DFT results

Compound & Symmetry & Functional & Poisson's ratio from the Hill-averaged bulk and shear moduli & Polycrystalline longitudinal sound velocity [km s⁻¹] & Polycrystalline shear wave velocity [km s⁻¹] & Elastic Debye temperature θ_D [K] \\
\hline
cubic Nb2CrMn & Fm-3m & DFT (PBEsol) & 0.335 & 6.333 & 3.157 & 436.7 \\